DFT results

formula & space group & case & method & remark & maximum zone-center phonon frequency (no LO-TO splitting) [cm^-1] \\
\hline
hexagonal CuGeLu & P6₃/mmc, no. 194 & on the lattice of LuCuSi & DFT-PBEsol & without LO-TO splitting & 281 \\
tetragonal CoGeIrTi & I4̄m2, no. 119 & - & SG4 & without LO-TO splitting & 298 \\
orthorhombic AlAs₂B & Pmm2, no. 25 & +3% biaxial strain in the (001) plane & PET-OMat-S+D3(BJ) (machine-learned potential) & without LO-TO splitting & 616 \\
trigonal Ag₂BaS₂ & P3̄m1, no. 164 & - & DFT-PBEsol & without LO-TO splitting & 258 \\
monoclinic Pd₃S₃Se₂W & Cm, no. 8 & - & DFT-PBEsol & without LO-TO splitting & 397 \\
monoclinic copper aluminum ditelluride & Pm, no. 6 & at 1 GPa & rVV10 & without LO-TO splitting & 326 \\
trigonal CsF₆HgK & P3m1, no. 156 & - & DFT-PBEsol & without LO-TO splitting & 444 \\
TiMoS3Se & P3m1 & - & optPBE-vdW & without LO-TO splitting & 404 \\